Calculated properties

Within r2SCAN meta-GGA, KLi₂SbS₄ in I4̄2m, #121 is found to have a calculated min. direct gap (incl. SOC) of 2.56 eV.
Cs₂Hg₃Cl₈ in C2/m, #12 was studied in r²SCAN+rVV10, where its calculated min. direct gap (incl. SOC) equals 3.39 eV.
ThH₂Se in Pmmn, #59 was studied in r2SCAN meta-GGA, where its calculated min. direct gap (incl. SOC) equals 1.81 eV.
Within r2SCAN meta-GGA, CaBeTeO5 in C2/c is found to have a calculated min. direct gap (incl. SOC) of 3.45 eV.
Within r²SCAN+rVV10, NaSnICl₂ in P2₁/m, #11 is found to have a calculated min. direct gap (incl. SOC) of 2.99 eV.
Within r²SCAN+rVV10, BaPb₂O₂Te in P2₁/m, #11 is found to have a calculated min. direct gap (incl. SOC) of 1.79 eV.
LiAcP₄O₁₂ in C2/c, #15 was studied in r2SCAN meta-GGA, where its calculated min. direct gap (incl. SOC) equals 6.77 eV.
CsZnSnCl5 in C2/c was studied in r²SCAN+rVV10, where its calculated min. direct gap (incl. SOC) equals 2.82 eV.
Within r²SCAN+rVV10, TeSe₂ in P1, #1 is found to have a calculated min. direct gap (incl. SOC) of 0.61 eV.
Within r²SCAN+rVV10, AgIn2SbTe2 in Cmc21 is found to have a calculated min. direct gap (incl. SOC) of 0.20 eV.
Within r2SCAN meta-GGA, PtAlTaO6 in P42nm is found to have a calculated min. direct gap (incl. SOC) of 1.77 eV.
Na₄Ag₂BiAs in Amm2, #38 was studied in r2SCAN meta-GGA, where its calculated min. direct gap (incl. SOC) equals 0.78 eV.